Compound & Case & Method & Remark & Central atom–ligand distance d(As–H) [Å] & Central atom–ligand distance d(As–N) [Å] & θ(H–As–N) [degrees] & N-As-N bond angle [degrees] \\
\hline
gaseous AsH(NEtMe)2⁻ & doublet, anion of: bis(ethylmethylamino)arsine & ωB97X-D3(BJ) & the ion is at best metastable & 1.529 & 2.056 & 84 & 153 \\